Within r2SCAN+rVV10, a freestanding (001)-oriented HfO2 thin film 12 cation layers thick, cut from the ferroelectric orthorhombic Pca2_1 phase (polarization along c, 1 F⁻ adsorbed on the positive surface and 1 O replaced by F on the negative surface per 26 Å² cell) (remark: not checked against measurements) is found to have an ECoN in cation layer 7 (numbered from the positive face of the polarization) of 6.8, an ECoN in cation layer 8 (numbered from the positive face of the polarization) of 6.8, an ECoN in cation layer 9 (numbered from the positive face of the polarization) of 6.8, an ECoN in cation layer 10 (numbered from the positive face of the polarization) of 6.8, an ECoN in cation layer 11 (numbered from the positive face of the polarization) of 6.7 and an ECoN in cation layer 12 (numbered from the positive face of the polarization) of 5.8.
a free-standing (101) film of 8 cation layers cut from polar orthorhombic (Pca21) Hf0.5Zr0.5O2 (polar axis c, Hf and Zr in alternate planes, at -3% biaxial strain, bare, faces named by its polarization as cut) was studied in r2SCAN+rVV10 (remark: not checked against measurements; the film left that phase as it relaxed, and what it became depends on the search), where its ECoN in cation layer 7 (numbered from the positive face of the polarization) equals 6.2 and its ECoN in cation layer 8 (numbered from the positive face of the polarization) equals 4.7.